Compound; Case; Theory; Remark; C_Q (e²qQ/h) of ¹⁷O [MHz]; EFG asymmetry parameter η
amorphous InGaZnO4 of low density (5.24 g/cm³); "O atom (neighbours Zn at 1.95 Å (which has 4 O), Ga at 1.96 Å (4 O), In at 2.11 Å (5 O), In at 2.26 Å (6 O); 2.46 Å from the defect) at interstitial H (charge -1; as H on metal; nearest metals Ga at 1.6 Å, Ga at 1.8 Å, Ga at 2.6 Å, Zn at 2.7 Å and Zn at 3.4 Å)"; LAK on r²SCAN geometries; "such values missed their lab check; a learned potential made the glass; usually not the lowest form at this charge"; 3.16; 0.25